Calculated properties

According to PBE, HfScN2 [P4/nmm] (2 + 2 superlattice) has a V/N of 11.6 Å³ per atom. According to PBEsol, cubic AsB3N4 [P-43m, cubic] (cell parameters taken from InB3N4) has a density of electronic states g(E) within roughly 0.2 eV on either side of the Fermi level of 0.299 states/eV per atom. At the PBEsol level, wurtzite BP (under biaxial strain of +1% in the (0001) plane) shows a strain perpendicular to the (0001) plane of -0.115 %. According to PET-MAD-S 1.6 (machine-learned potential), AlB2-type ZrB2 [P6/mmm] (+0.8% uniaxial strain along [11-20]) has a strain-induced change in total energy of 0.793 meV per atom and a σ (uniaxial, tension positive) of 3.061 GPa. At the SevenNet-l3i5 (machine-learned potential) level, tetragonal NbAlHf2N4 [I-4m2, tetragonal] (remark: without LO-TO splitting) shows an ω_max(Γ) of 554 1/cm. At the GW (G0W0 from LDA) level, beta-SrBr2 shows a calculated direct gap Eg,dir of 6.604 eV. At the mBJ level, β-NaN3 (uniaxially strained by +1% along [0001]) shows a calculated electronic band gap of 5.36 eV. According to WC, Ta2WCN2 [P-6m2] has a V/N of 10.7 Å³ per atom. According to LDA, Al (under biaxial strain of -0.8% in the (111) plane) has a product of resistivity and electron mean free path in the ab plane of 5.042 10⁻¹⁶ Ω m², a ρλ along the c-axis of 4.819 10⁻¹⁶ Ω m², a strain-induced change in total energy of 0.798 meV per atom and a mean in-plane stress σ∥ (positive = tensile) of -1.362 GPa. At the PBEsol level, Rb2SiF6 [Fm-3m] (on the lattice of K2SiF6) shows a calculated electronic band gap of 7.85 eV. At the PET-OMAD-S (machine-learned potential) level, tetragonal ordered Hf0.75Ti0.25H2 [I4/mmm, tetragonal] shows an elastic constant C44 of 24.96 GPa, a largest normal-mode wavenumber at the simulation cell's Brillouin-zone center of 1394 1/cm, an enthalpy of mixing ΔH_mix from the I4/mmm end members TiH2 and HfH2 of 4.939 meV per atom, a Poisson's ratio (Hill) of 0.433, an aggregate compressional wave velocity VP of 4.003 km s⁻¹ and a S-wave velocity of the polycrystalline material of 1.372 km s⁻¹. According to r²SCAN, Pd has a ρ(300 K) of 9.7 μΩ cm. Experiment gives it a resistivity of 11 μΩ cm (bulk). At the PBEsol level, α-AlF3 [R-3c] (at 2.5 GPa) shows a calculated direct gap Eg,dir of 8.014 eV. Experiment gives AlF3 (R-3c) at ambient pressure a band gap of 11.0 eV (approximate value). According to LDA, α-Sn [Fd-3m] (+1.6% biaxial strain in the (110) plane) has a density of electronic states g(E) within roughly 0.2 eV on either side of the Fermi level of 0.074 states/eV per atom, a strain-induced change in total energy of 3.709 meV per atom and a mean in-plane stress σ∥ (positive = tensile) of 1.313 GPa. According to PBEsol+D3(BJ), tetragonal ordered Ga0.75Al0.25P [I-42m, tetragonal] has a V/N of 20.0 Å³ per atom. At the PBEsol level, hexagonal Li3Sb shows a wavenumber of the lowest-lying optical phonon at the Brillouin zone centre (negative if imaginary) of 54.03 1/cm.